Relaxed structures from a DFT study of these cases:
- interstitial H in CuAl (C2/m)
- off-center H on Al's site in CuAl (C2/m)
- H at a vacancy of Cu near Cu on Al's site in CuAl (C2/m)
- the rearranged defect that began as H on Al's site in CuAl (C2/m)
- off-center H on Cu's site in CuAl (C2/m)
- interstitial H next to a vacancy of Cu in CuAl (C2/m)

They can include metastable forms and reference structures, such as a clean host or a free molecule. Learned potentials proposed many of the starting structures, and made any amorphous part.

A periodic cell (Al119Cu120H), relaxed in r2SCAN:
240
Lattice="-8.0556 -12.1939 -5.623 -8.0556 12.1939 -5.623 15.8991 0 -5.6252" pbc="T T T"
Cu -2.401 -0.004 -15.572
Al -0.152 0.007 -14.273
Al -2.154 -2.032 -14.084
Al -2.177 2.037 -14.052
Al 1.798 -2.032 -13.844
Al -4.192 -0.005 -13.849
Al 1.8 2.036 -13.843
Cu 5.698 -8.127 -12.594
Cu -0.29 -6.101 -12.596
Cu 5.697 -4.064 -12.599
Cu -0.291 -2.032 -12.596
Cu -6.28 -0.001 -12.601
Cu 5.698 0 -12.599
Cu -0.291 2.035 -12.594
Cu 5.698 4.063 -12.593
Cu -0.288 6.1 -12.597
Cu 4.051 -6.095 -12.53
Cu -1.939 -4.065 -12.538
Cu -7.93 -2.031 -12.534
Cu 4.05 -2.032 -12.532
Cu -1.938 -0.001 -12.537
Cu -7.926 2.031 -12.531
Cu 4.051 2.03 -12.529
Cu -1.939 4.067 -12.532
Cu 4.039 6.08 -12.538
Cu 5.669 8.065 -12.521
Al 6.372 10.161 -11.369
Al 0.405 -8.134 -11.272
Al 6.391 -6.094 -11.271
Cu -4.133 -4.064 -11.251
Al 0.402 -4.066 -11.275
Al -5.586 -2.032 -11.274
Al 6.392 -2.032 -11.271
Al -11.578 0.001 -11.277
Al 0.402 0.001 -11.272
Al -5.586 2.032 -11.273
Al 6.391 2.03 -11.271
Al 0.403 4.068 -11.27
Al 0.408 8.132 -11.274
Al 3.322 8.143 -11.263
Al 6.4 -10.144 -11.247
Al 3.308 -8.13 -11.22
Cu 7.847 -8.12 -11.243
Al -2.681 -6.097 -11.223
Cu 1.857 -6.099 -11.248
Al 3.307 -4.064 -11.221
Cu 7.842 -4.067 -11.247
Cu -10.125 -2.031 -11.247
Al -2.679 -2.033 -11.233
Cu 1.856 -2.032 -11.247
Al -8.671 0.001 -11.223
Cu -4.133 -0.001 -11.249
Al 3.306 0 -11.221
Cu 7.842 0.003 -11.247
Cu -10.123 2.033 -11.248
Al -2.682 2.032 -11.224
Cu 1.856 2.034 -11.246
Cu -4.136 4.065 -11.244
Al 3.306 4.064 -11.218
Cu 7.847 4.054 -11.242
Al -2.685 6.099 -11.223
Cu 1.856 6.103 -11.246
Al 6.401 6.078 -11.244
Cu 7.838 8.133 -11.25
Cu 5.648 -8.123 -9.956
Cu -0.34 -6.101 -9.967
Cu -6.327 -4.062 -9.963
Cu 5.649 -4.063 -9.963
Cu -12.322 -2.032 -9.966
Cu -0.341 -2.033 -9.964
Cu -6.327 0 -9.963
Cu 5.648 -0.002 -9.963
Cu -12.319 2.033 -9.965
Cu -0.341 2.034 -9.963
Cu -6.329 4.065 -9.959
Cu 5.647 4.058 -9.956
Cu -0.342 6.101 -9.965
Cu 4.005 -10.172 -9.909
Cu -1.989 -8.133 -9.899
Cu 4.003 -6.096 -9.896
Cu -1.987 -4.064 -9.899
Cu -7.978 -2.031 -9.897
Cu 4.003 -2.032 -9.895
Cu -13.965 0.002 -9.896
Cu -1.987 -0.001 -9.899
Cu -7.976 2.033 -9.894
Cu 4.002 2.032 -9.894
Cu -1.989 4.067 -9.899
Cu 4.004 6.105 -9.906
Cu -1.995 8.131 -9.896
Cu 5.654 8.132 -9.946
Cu 4.004 10.162 -9.911
Al 1.913 -10.165 -8.655
Al -4.08 -8.137 -8.651
Al 1.914 -6.102 -8.653
Al -4.077 -4.066 -8.653
Al -10.067 -2.031 -8.651
Al 1.914 -2.031 -8.651
Al 7.907 -0.01 -8.65
Al 1.911 2.033 -8.65
Al -4.081 4.073 -8.65
Al 1.913 6.1 -8.654
Al -4.095 8.136 -8.656
Al 7.904 8.123 -8.65
Al 1.911 10.162 -8.658
Al 7.907 -8.12 -8.646
Al -10.067 -6.096 -8.65
Al 7.907 -4.054 -8.65
Al -4.075 -0.001 -8.649
Al -10.067 2.033 -8.649
Al 7.908 4.054 -8.646
Al -10.056 6.122 -8.632
Al -0.106 -8.136 -8.439
Al -6.095 -6.096 -8.434
Al 5.887 -6.092 -8.435
Al -12.084 -4.064 -8.434
Al -0.099 -4.069 -8.447
Al -6.099 -2.031 -8.433
Al 5.888 -2.032 -8.434
Al -12.084 0.001 -8.434
Al -0.105 0.002 -8.438
Al -6.094 2.031 -8.433
Al 5.887 2.026 -8.434
Al -12.082 4.064 -8.433
Al -0.107 4.068 -8.437
Al -6.118 6.108 -8.422
Al 5.878 6.091 -8.428
Al -0.108 8.132 -8.439
Al -2.125 -10.166 -8.221
Al -8.114 -8.13 -8.219
Al 3.866 -8.127 -8.217
Al -2.122 -6.098 -8.223
Al 9.868 -6.068 -8.216
Al -8.11 -4.064 -8.218
Al 3.868 -4.063 -8.217
Al -2.116 -2.037 -8.215
Al 9.899 -2.03 -8.205
Al -8.109 0.001 -8.217
Al 3.867 0 -8.216
Al -2.125 2.034 -8.222
Al 9.869 2 -8.216
Al -8.116 4.072 -8.219
Al 3.865 4.06 -8.216
Al -2.126 6.101 -8.221
Al 9.855 6.093 -8.221
Al 3.863 8.135 -8.225
Al -8.172 8.189 -8.206
Al -2.13 10.162 -8.221
Cu -4.216 -10.16 -6.977
Cu 1.777 -8.131 -6.976
Cu -4.213 -6.101 -6.975
Cu 1.776 -4.066 -6.975
Cu -4.209 -2.034 -6.978
Cu 7.775 -2.033 -6.981
Cu 12.169 -2.034 -6.966
Cu 1.775 0.001 -6.973
Cu -4.213 2.031 -6.97
Cu 7.768 2.029 -6.974
Cu 1.775 4.065 -6.974
Cu -4.215 6.096 -6.977
Cu 1.774 8.131 -6.977
Cu -4.228 10.162 -6.977
Cu -5.861 -8.129 -6.908
Cu 0.132 -6.108 -6.919
Cu -5.859 -4.061 -6.902
Cu 6.12 -4.062 -6.903
Cu 0.127 -2.03 -6.917
Cu -5.854 -0.005 -6.897
Cu 6.12 -0.003 -6.903
Cu 13.729 0.06 -6.903
Cu 0.128 2.035 -6.909
Cu 12.098 2.046 -6.92
Cu -5.863 4.064 -6.909
Cu 6.117 4.062 -6.909
Cu 0.129 6.1 -6.91
Cu -5.863 8.127 -6.901
Al -3.528 -4.072 -5.664
Al -3.511 0.001 -5.652
Al 8.465 -0.004 -5.652
Al -3.523 8.13 -5.654
Al -6.606 -10.16 -5.596
Al -3.521 -8.128 -5.647
Al -0.613 -8.129 -5.598
Al -6.595 -6.094 -5.592
Cu -2.066 -6.096 -5.623
Al 2.463 -6.096 -5.639
Al -0.606 -4.076 -5.636
Cu 3.913 -4.065 -5.621
Al -6.62 -2.033 -5.589
Cu -2.071 -2.042 -5.602
Al 2.456 -2.035 -5.635
Al 5.367 -2.033 -5.601
Cu 9.92 -2.033 -5.63
Al -0.621 0.009 -5.608
Cu 3.912 -0.002 -5.62
Al 11.38 -0.015 -5.647
Cu 15.895 -0.004 -5.626
Al -6.595 2.029 -5.59
Cu -2.067 2.045 -5.625
Al 2.463 2.031 -5.638
Al 5.369 2.029 -5.6
Cu 9.914 2.025 -5.625
Al -3.524 4.066 -5.648
Al -0.613 4.071 -5.602
Cu 3.92 4.064 -5.622
Al -6.606 6.095 -5.597
Cu -2.068 6.1 -5.625
Al 2.469 6.097 -5.65
Al -0.616 8.131 -5.601
Al -6.613 10.162 -5.586
Cu -4.313 -2.034 -4.392
Cu -5.906 -8.126 -4.272
Cu -4.254 -6.096 -4.327
Cu 0.073 -6.088 -4.277
Cu -5.899 -4.068 -4.262
Cu 1.7 -4.063 -4.33
Cu 0.05 -2.029 -4.267
Cu 7.714 -2.032 -4.346
Cu -5.897 0.003 -4.261
Cu 1.696 -0.005 -4.333
Cu 6.059 -0.003 -4.272
Cu -4.252 2.03 -4.325
Cu 0.078 2.043 -4.28
Cu 7.714 2.027 -4.344
Cu -5.905 4.062 -4.273
Cu 1.728 4.067 -4.336
Cu -4.264 6.099 -4.342
Cu 0.079 6.1 -4.273
Cu -5.91 8.128 -4.273
H -1.493 -2.46 -4.063
Al 3.96 -0.007 -3.033
Al -1.998 2.01 -3.013
Al -3.932 -4.012 -2.856
Al -3.916 -0.061 -2.866
Al 1.912 -2.033 -2.794
Al 7.947 -0.002 -2.816
Al 1.934 2.02 -2.798
Al -4.026 4.065 -2.811
Al -0.115 -0.047 -2.588
Cu 2.193 0.002 -1.278

A periodic cell (Al119Cu120H), relaxed in r2SCAN:
240
Lattice="-8.0556 -12.1939 -5.623 -8.0556 12.1939 -5.623 15.8991 0 -5.6252" pbc="T T T"
Cu -2.404 -0.002 -15.583
Al -0.154 0.002 -14.279
Al -2.165 -2.032 -14.072
Al -2.176 2.036 -14.057
Al 3.812 4.07 -14.058
Al -4.193 -0.001 -13.852
Al 1.799 -2.032 -13.847
Al 1.798 2.033 -13.845
Cu 5.694 -8.125 -12.595
Cu -0.291 -6.098 -12.599
Cu 5.698 -4.063 -12.598
Cu -0.29 -2.032 -12.601
Cu -6.28 0.001 -12.602
Cu 5.698 -0.001 -12.598
Cu -0.291 2.034 -12.599
Cu 5.694 4.06 -12.595
Cu -0.296 6.095 -12.594
Cu 4.034 6.11 -12.566
Cu 4.049 -6.095 -12.532
Cu -1.937 -4.065 -12.536
Cu -7.926 -2.032 -12.531
Cu 4.053 -2.032 -12.528
Cu -1.937 0.001 -12.536
Cu -7.928 2.034 -12.53
Cu 4.049 2.031 -12.532
Cu -1.944 4.063 -12.53
Cu 5.668 8.085 -12.549
Al 6.39 -10.15 -11.265
Al 0.401 -8.13 -11.272
Al 6.394 -6.093 -11.273
Cu -4.134 -4.064 -11.255
Al 0.402 -4.066 -11.274
Al -5.587 -2.032 -11.276
Al 6.41 -2.032 -11.277
Al -11.58 0.003 -11.272
Cu -4.134 -0.001 -11.255
Al 0.402 0.001 -11.274
Al -5.586 2.03 -11.27
Al 6.394 2.028 -11.273
Al 0.401 4.065 -11.272
Cu 1.854 6.099 -11.252
Al 6.39 6.085 -11.265
Al 0.404 8.132 -11.282
Al 6.377 10.162 -11.329
Al 3.312 -8.135 -11.23
Cu 7.845 -8.123 -11.244
Al -2.684 -6.096 -11.222
Cu 1.855 -6.099 -11.246
Al 3.308 -4.065 -11.221
Cu -10.122 -2.032 -11.245
Al -2.681 -2.032 -11.231
Cu 1.856 -2.032 -11.249
Al -8.672 0.001 -11.222
Al 3.308 0 -11.221
Cu -10.125 2.036 -11.245
Al -2.684 2.032 -11.222
Cu 1.855 2.035 -11.246
Cu -4.138 4.066 -11.244
Al 3.312 4.07 -11.23
Cu 7.845 4.058 -11.244
Al -2.685 6.097 -11.223
Al 3.307 8.126 -11.244
Cu 5.646 -8.126 -9.961
Cu -0.343 -6.096 -9.962
Cu -6.334 -4.064 -9.97
Cu 5.651 -4.062 -9.965
Cu -12.319 -2.032 -9.965
Cu -0.341 -2.032 -9.969
Cu -6.334 -0.001 -9.97
Cu 5.651 -0.003 -9.965
Cu -12.318 2.037 -9.961
Cu -0.343 2.032 -9.962
Cu -6.332 4.061 -9.963
Cu 5.646 4.061 -9.961
Cu -0.34 6.097 -9.966
Cu 5.651 8.131 -9.96
Cu 4.002 -10.163 -9.904
Cu -1.989 -8.129 -9.896
Cu 3.999 -6.098 -9.898
Cu -1.989 -4.063 -9.898
Cu -7.976 -2.032 -9.896
Cu 4.004 -2.032 -9.896
Cu -13.964 0.001 -9.903
Cu -1.989 -0.001 -9.898
Cu -7.975 2.033 -9.893
Cu 3.999 2.034 -9.898
Cu -1.989 4.064 -9.896
Cu 4.002 6.098 -9.904
Cu -1.986 8.129 -9.9
Cu 4.002 10.162 -9.912
Al 1.911 -10.161 -8.655
Al -4.083 -4.056 -8.655
Al 1.911 -2.032 -8.653
Al -4.083 -0.008 -8.655
Al 1.911 6.097 -8.655
Al 7.901 8.128 -8.656
Al 1.91 10.162 -8.657
Al -4.08 -8.121 -8.647
Al 7.902 -8.123 -8.647
Al -10.065 -6.096 -8.647
Al 1.909 -6.092 -8.647
Al 7.909 -4.058 -8.649
Al -10.064 -2.032 -8.647
Al 7.909 -0.007 -8.649
Al -10.065 2.031 -8.647
Al 1.909 2.027 -8.647
Al -4.08 4.056 -8.647
Al 7.902 4.058 -8.647
Al -10.07 6.089 -8.645
Al -4.07 8.114 -8.648
Al -0.107 -8.126 -8.434
Al -6.094 -6.086 -8.426
Al 5.883 -6.094 -8.437
Al -12.085 -4.064 -8.435
Al -0.11 -4.062 -8.431
Al -6.101 -2.032 -8.427
Al 5.898 -2.032 -8.44
Al -12.085 -0.001 -8.435
Al -0.11 -0.002 -8.431
Al -6.094 2.021 -8.426
Al 5.883 2.029 -8.437
Al -0.107 4.061 -8.434
Al 11.867 4.06 -8.435
Al -6.096 6.086 -8.437
Al 5.88 6.093 -8.434
Al -0.105 8.13 -8.439
Al 9.925 -2.032 -8.298
Al -2.122 -10.158 -8.219
Al -8.114 -8.131 -8.217
Al 3.863 -8.127 -8.22
Al -2.128 -6.09 -8.216
Al 9.854 -6.081 -8.22
Al -8.104 -4.063 -8.21
Al 3.868 -4.064 -8.219
Al -2.116 -2.032 -8.211
Al -8.104 -0.002 -8.21
Al 3.868 -0.001 -8.219
Al -2.128 2.025 -8.216
Al 9.854 2.016 -8.22
Al -8.114 4.066 -8.217
Al 3.863 4.063 -8.22
Al -2.122 6.093 -8.219
Al 9.854 6.096 -8.222
Al -8.159 8.107 -8.211
Al 3.863 8.13 -8.229
Al -2.122 10.162 -8.224
Cu -4.215 -10.158 -6.972
Cu 1.774 -8.129 -6.973
Cu -4.214 -6.083 -6.962
Cu 1.777 -4.066 -6.974
Cu -4.203 -2.032 -7.002
Cu 7.795 -2.032 -6.999
Cu 1.777 0.001 -6.974
Cu -4.214 2.018 -6.962
Cu 7.759 2.034 -6.971
Cu 1.774 4.064 -6.973
Cu -4.215 6.094 -6.972
Cu 1.776 8.128 -6.979
Cu -4.204 10.162 -6.969
Cu -5.86 -8.122 -6.905
Cu 0.124 -6.092 -6.9
Cu 6.117 -4.064 -6.908
Cu -5.848 -4.049 -6.879
Cu 0.128 -2.032 -6.914
Cu 12.098 -2.032 -6.884
Cu -5.848 -0.016 -6.879
Cu 6.117 -0.001 -6.908
Cu 13.723 0.044 -6.926
Cu 0.124 2.028 -6.9
Cu 12.09 2.019 -6.943
Cu -5.86 4.058 -6.905
Cu 6.112 4.067 -6.907
Cu 0.128 6.096 -6.907
Cu -5.879 8.134 -6.931
Al 2.466 -2.032 -5.654
Al 8.46 -0.003 -5.659
Al -6.604 -10.162 -5.603
Al -3.527 -8.116 -5.641
Al -0.622 -8.127 -5.596
Al -6.598 -6.091 -5.584
Cu -2.079 -6.089 -5.629
Al 2.463 -6.094 -5.645
Cu -8.047 -4.057 -5.618
Al -0.648 -4.057 -5.597
Cu 3.917 -4.063 -5.618
Al -3.562 -3.995 -5.618
Cu -2.09 -2.032 -5.609
Al 5.379 -2.032 -5.607
Cu 9.908 -2.032 -5.63
Al -3.562 -0.07 -5.618
Cu -8.047 -0.007 -5.618
Al -0.648 -0.008 -5.597
Cu 3.917 -0.002 -5.618
Al 11.363 0.003 -5.621
Al -6.598 2.027 -5.584
Cu -2.079 2.024 -5.629
Al 2.463 2.029 -5.645
Al 5.37 2.032 -5.6
Cu 9.91 2.03 -5.629
Al -3.527 4.051 -5.641
Al -0.622 4.062 -5.596
Cu 3.918 4.063 -5.621
Al -6.604 6.097 -5.603
Cu -2.07 6.093 -5.622
Al 2.47 6.099 -5.647
Cu -8.058 8.131 -5.63
Al -3.525 8.126 -5.649
Al -0.616 8.128 -5.599
Al -6.606 10.162 -5.607
Al -6.518 -2.032 -5.529
Cu -5.909 -8.128 -4.275
Cu -4.25 -6.061 -4.314
Cu 0.069 -6.091 -4.275
Cu 1.713 -4.065 -4.322
Cu 0.099 -2.032 -4.327
Cu 7.713 -2.032 -4.347
Cu 1.713 0 -4.322
Cu 6.07 0.001 -4.277
Cu -4.25 1.996 -4.314
Cu 0.069 2.026 -4.275
Cu 7.715 2.032 -4.343
Cu -5.909 4.063 -4.275
Cu 1.724 4.068 -4.34
Cu -4.262 6.092 -4.338
Cu 0.08 6.097 -4.27
Cu -5.908 8.128 -4.28
Cu -5.894 -4.076 -4.248
Cu -5.894 0.012 -4.248
Cu -2.063 -2.032 -2.981
Al 3.985 0.015 -3.025
Al -2.014 2.04 -3.022
Al -3.919 -3.907 -2.9
Al -3.919 -0.157 -2.9
Al 2.01 -2.032 -2.838
Al 7.951 0 -2.816
Al 1.96 2.043 -2.814
H -0.399 -2.032 -2.743
Al -0.103 0.022 -2.588
Cu 2.177 -0.004 -1.308
Cu -0.003 -0.002 -0.007

A periodic cell (Al119Cu120H), relaxed in r2SCAN:
240
Lattice="-8.0556 -12.1939 -5.623 -8.0556 12.1939 -5.623 15.8991 0 -5.6252" pbc="T T T"
Cu -2.4 -0.003 -15.576
Al -0.15 0.004 -14.276
Al -2.158 -2.032 -14.07
Al -2.171 2.036 -14.056
Al 3.816 4.064 -14.057
Al 1.798 -2.032 -13.847
Al -4.191 0 -13.849
Al 1.803 2.034 -13.845
Cu 5.699 -8.12 -12.591
Cu -0.285 -6.098 -12.599
Cu 5.695 -4.062 -12.597
Cu -0.289 -2.032 -12.59
Cu -6.28 0 -12.602
Cu 5.695 -0.002 -12.597
Cu -0.285 2.033 -12.599
Cu 5.699 4.056 -12.591
Cu -0.285 6.098 -12.599
Cu 4.05 -6.094 -12.528
Cu -1.935 -4.066 -12.536
Cu -7.93 -2.032 -12.532
Cu 4.048 -2.032 -12.53
Cu -1.935 0.001 -12.536
Cu -7.928 2.032 -12.531
Cu 4.05 2.029 -12.528
Cu -1.935 4.065 -12.533
Cu 4.049 6.097 -12.545
Cu 5.682 8.088 -12.537
Al 6.4 -10.148 -11.259
Al 0.407 -8.131 -11.272
Al 6.394 -6.091 -11.269
Cu -4.132 -4.063 -11.252
Al 0.4 -4.064 -11.266
Cu -10.137 -2.032 -11.259
Al -5.585 -2.032 -11.277
Al 6.393 -2.032 -11.271
Al -11.595 -0.006 -11.293
Cu -4.132 -0.002 -11.252
Al 0.4 0 -11.266
Al -5.583 2.03 -11.276
Al 6.394 2.026 -11.269
Al 0.407 4.066 -11.272
Cu 1.862 6.1 -11.251
Al 6.4 6.083 -11.259
Al 0.409 8.13 -11.275
Al 6.387 10.162 -11.326
Al 3.312 -8.128 -11.22
Al -2.681 -6.097 -11.224
Cu 1.856 -6.096 -11.241
Al 3.307 -4.063 -11.219
Al -2.675 -2.032 -11.227
Cu 1.854 -2.032 -11.245
Al -8.679 0 -11.224
Al 3.307 -0.002 -11.219
Cu -10.127 2.032 -11.248
Al -2.681 2.032 -11.224
Cu 1.856 2.031 -11.241
Cu -4.132 4.065 -11.245
Al 3.312 4.064 -11.22
Al -2.677 6.097 -11.224
Al 3.315 8.132 -11.247
Cu 5.65 -8.122 -9.957
Cu -0.341 -6.098 -9.966
Cu -6.337 -4.066 -9.974
Cu 5.648 -4.062 -9.958
Cu -12.323 -2.032 -9.974
Cu -6.337 0.001 -9.974
Cu 5.648 -0.003 -9.958
Cu -12.317 2.032 -9.967
Cu -0.341 2.033 -9.966
Cu -6.331 4.058 -9.967
Cu 5.65 4.058 -9.957
Cu -0.335 6.095 -9.965
Cu 5.655 8.132 -9.953
Cu 4.006 -10.163 -9.903
Cu -1.984 -8.127 -9.897
Cu 3.997 -6.093 -9.888
Cu -1.988 -4.066 -9.896
Cu -7.984 -2.032 -9.9
Cu -0.335 -2.032 -9.938
Cu 4 -2.032 -9.892
Cu -13.964 0 -9.908
Cu -1.988 0.001 -9.896
Cu -7.979 2.037 -9.897
Cu 3.997 2.028 -9.888
Cu -1.984 4.063 -9.897
Cu 4.006 6.098 -9.903
Cu -1.984 8.129 -9.901
Cu 4.006 10.162 -9.903
Al 1.913 -10.159 -8.654
Al -4.076 -8.124 -8.651
Al -4.083 -4.064 -8.657
Al 7.913 -4.055 -8.652
Al -10.071 -2.032 -8.653
Al -4.083 -0.001 -8.657
Al 7.913 -0.009 -8.652
Al -4.076 4.059 -8.651
Al 1.913 6.095 -8.654
Al -4.075 8.127 -8.654
Al 7.906 8.125 -8.653
Al 1.911 10.162 -8.656
Al 7.911 -8.119 -8.647
Al -10.068 -6.096 -8.649
Al 1.906 -6.089 -8.637
Al 1.914 -2.032 -8.641
Al -10.068 2.031 -8.649
Al 1.906 2.024 -8.637
Al 7.911 4.055 -8.647
Al -10.059 6.077 -8.64
Al -0.107 -8.124 -8.431
Al -6.096 -6.093 -8.434
Al 5.886 -6.091 -8.434
Al -12.085 -4.063 -8.44
Al -0.113 -4.074 -8.421
Al -6.102 -2.032 -8.441
Al 5.886 -2.032 -8.433
Al -12.085 -0.002 -8.44
Al -0.113 0.01 -8.421
Al -6.096 2.028 -8.434
Al 5.886 2.027 -8.434
Al -0.107 4.059 -8.431
Al 11.872 4.065 -8.434
Al -6.091 6.078 -8.435
Al 5.884 6.093 -8.433
Al -0.107 8.13 -8.437
Al -2.124 -10.163 -8.224
Al -8.109 -8.134 -8.215
Al 3.865 -8.126 -8.217
Al -2.12 -6.094 -8.214
Al 9.87 -6.07 -8.221
Al -8.113 -4.064 -8.219
Al 3.86 -4.063 -8.208
Al -2.135 -2.032 -8.22
Al 9.892 -2.032 -8.215
Al -8.113 0 -8.219
Al 3.86 -0.002 -8.208
Al -2.12 2.03 -8.214
Al 9.87 2.006 -8.221
Al -8.109 4.069 -8.215
Al 3.865 4.062 -8.217
Al -2.124 6.098 -8.224
Al 9.858 6.095 -8.222
Al 3.865 8.13 -8.226
Al -8.182 8.174 -8.234
Al -2.139 10.162 -8.223
Cu -4.214 -10.156 -6.971
Cu 1.774 -8.127 -6.971
Cu -4.213 -6.094 -6.971
Cu -4.222 -2.032 -6.991
Cu 7.776 -2.032 -6.981
Cu -4.213 2.03 -6.971
Cu 7.771 2.031 -6.976
Cu 1.774 4.062 -6.971
Cu -4.214 6.092 -6.971
Cu -5.899 8.143 -6.962
Cu 1.776 8.129 -6.979
Cu -4.263 10.162 -7.011
Cu -5.855 -8.123 -6.903
Cu 0.126 -6.082 -6.887
Cu -5.862 -4.062 -6.905
Cu 6.123 -4.063 -6.907
Cu 1.762 -4.047 -6.941
Cu 0.11 -2.032 -6.934
Cu 12.131 -2.032 -6.903
Cu -5.862 -0.002 -6.905
Cu 1.762 -0.017 -6.941
Cu 6.123 -0.002 -6.907
Cu 13.738 0.041 -6.914
Cu 0.126 2.018 -6.887
Cu 12.105 2.032 -6.922
Cu -5.855 4.058 -6.903
Cu 6.12 4.064 -6.91
Cu 0.127 6.097 -6.908
Al -3.49 -4.052 -5.679
Al -3.49 -0.013 -5.679
Al 8.465 -0.001 -5.652
Al 2.473 6.099 -5.653
Al -3.54 8.136 -5.67
Al -6.598 -10.164 -5.607
Cu -8.049 -8.121 -5.617
Al -3.513 -8.118 -5.64
Al -0.617 -8.123 -5.599
Al -6.591 -6.089 -5.589
Cu -2.055 -6.082 -5.628
Al 2.474 -6.096 -5.643
Cu -8.051 -4.062 -5.619
Cu 3.922 -4.063 -5.621
Al -6.6 -2.032 -5.59
Cu -2.055 -2.032 -5.635
Al 2.42 -2.032 -5.587
Al 5.361 -2.032 -5.601
Cu 9.917 -2.032 -5.628
Cu -8.051 -0.003 -5.619
Cu 3.922 -0.001 -5.621
Al 11.371 -0.003 -5.624
Al -6.591 2.024 -5.589
Cu -2.055 2.017 -5.628
Al 2.474 2.031 -5.643
Al 5.378 2.032 -5.601
Cu 9.917 2.029 -5.628
Cu -8.049 4.056 -5.617
Al -3.513 4.054 -5.64
Al -0.617 4.058 -5.599
Cu 3.923 4.064 -5.622
Al -6.598 6.099 -5.607
Cu -2.071 6.097 -5.625
Cu -8.054 8.127 -5.627
Al -0.623 8.129 -5.601
Al -6.603 10.162 -5.615
Al -0.57 -3.981 -5.514
Al -0.57 -0.084 -5.514
Cu -4.261 -2.032 -4.389
Cu -5.902 -8.124 -4.275
Cu -4.239 -6.075 -4.327
Cu 0.077 -6.077 -4.271
Cu -5.883 -4.06 -4.261
Cu 1.735 -4.087 -4.3
Cu 7.712 -2.032 -4.344
Cu -5.883 -0.004 -4.261
Cu 1.735 0.023 -4.3
Cu 6.071 0 -4.278
Cu -4.239 2.011 -4.327
Cu 0.077 2.012 -4.271
Cu 7.721 2.034 -4.342
Cu -5.902 4.06 -4.275
Cu 1.725 4.071 -4.344
Cu -4.262 6.098 -4.344
Cu 0.077 6.093 -4.274
Cu -5.908 8.129 -4.285
Cu -1.958 -2.032 -3.006
Al 3.981 0.002 -3.031
Al -2.003 2.053 -3.017
Al -3.906 -3.995 -2.871
H -0.262 -2.032 -2.876
Al 1.822 -2.032 -2.902
Al -3.906 -0.07 -2.871
Al 7.948 -0.001 -2.814
Al 1.965 2.052 -2.812
Al -0.127 -0.045 -2.611
Cu 2.157 -0.014 -1.339
Cu 0.001 0.002 -0.004
